gaseous HfI, name: hafnium monoiodide; ωB97M-V//ωB97X-D3(BJ) (remark: spin-contaminated); hafnium 5d content of the orbital vacated by vertical electron removal 79 %; hafnium 6s content of the orbital vacated by vertical electron removal 11 %; portion of the vertically ionised orbital falling outside the shells occupied in the free atoms 10 %; root-mean-square (RMS) radius of the orbital from which the electron is removed in vertical ionization 1.4 Å
gaseous Hf(OH)3, name: trihydroxohafnium; ωB97M-V//ωB97X-D3(BJ); hafnium 5d content of the orbital vacated by vertical electron removal 52 %; hafnium 6s content of the orbital vacated by vertical electron removal 42 %; portion of the vertically ionised orbital falling outside the shells occupied in the free atoms 5 %; root-mean-square (RMS) radius of the orbital from which the electron is removed in vertical ionization 1.7 Å
gaseous Hf(MeCp)2Me, name: methylbis(methylcyclopentadienyl)hafnium; ωB97M-V//ωB97X-D3(BJ); hafnium 5d content of the orbital vacated by vertical electron removal 68 %; hafnium 6s content of the orbital vacated by vertical electron removal 14 %; carbon 2p content of the orbital vacated by vertical electron removal 13 %; root-mean-square (RMS) radius of the orbital from which the electron is removed in vertical ionization 1.8 Å
gaseous HfI2, name: hafnium diiodide; ωB97M-V//ωB97X-D3(BJ) (remark: spin-contaminated); hafnium 5d content of the orbital vacated by vertical electron removal 48 %; hafnium 6s content of the orbital vacated by vertical electron removal 46 %; portion of the vertically ionised orbital falling outside the shells occupied in the free atoms 5 %; root-mean-square (RMS) radius of the orbital from which the electron is removed in vertical ionization 1.7 Å
gaseous Hf(NMe2)3, name: tris(dimethylamido)hafnium; ωB97M-V//ωB97X-D3(BJ); hafnium 5d content of the orbital vacated by vertical electron removal 53 %; hafnium 6s content of the orbital vacated by vertical electron removal 35 %; portion of the vertically ionised orbital falling outside the shells occupied in the free atoms 7 %; root-mean-square (RMS) radius of the orbital from which the electron is removed in vertical ionization 1.8 Å
gaseous HfCp2(OH), name: bis(cyclopentadienyl)(hydroxo)hafnium; ωB97M-V//ωB97X-D3(BJ); hafnium 5d content of the orbital vacated by vertical electron removal 68 %; hafnium 6s content of the orbital vacated by vertical electron removal 15 %; carbon 2p content of the orbital vacated by vertical electron removal 12 %; portion of the vertically ionised orbital falling outside the shells occupied in the free atoms 4 %; root-mean-square (RMS) radius of the orbital from which the electron is removed in vertical ionization 1.8 Å
gaseous HfCl3, name: hafnium trichloride; ωB97M-V//ωB97X-D3(BJ); hafnium 5d content of the orbital vacated by vertical electron removal 62 %; hafnium 6s content of the orbital vacated by vertical electron removal 30 %; portion of the vertically ionised orbital falling outside the shells occupied in the free atoms 7 %; root-mean-square (RMS) radius of the orbital from which the electron is removed in vertical ionization 1.6 Å
gaseous HfBr, name: hafnium monobromide; ωB97M-V//ωB97X-D3(BJ) (remark: spin-contaminated); hafnium 5d content of the orbital vacated by vertical electron removal 79 %; hafnium 6s content of the orbital vacated by vertical electron removal 11 %; portion of the vertically ionised orbital falling outside the shells occupied in the free atoms 10 %; root-mean-square (RMS) radius of the orbital from which the electron is removed in vertical ionization 1.4 Å
gaseous Hf(MeCp), name: (methylcyclopentadienyl)hafnium; ωB97M-V//ωB97X-D3(BJ) (remark: spin-contaminated); hafnium 5d content of the orbital vacated by vertical electron removal 70 %; hafnium 6s content of the orbital vacated by vertical electron removal 14 %; carbon 2p content of the orbital vacated by vertical electron removal 8 %; portion of the vertically ionised orbital falling outside the shells occupied in the free atoms 7 %; root-mean-square (RMS) radius of the orbital from which the electron is removed in vertical ionization 1.6 Å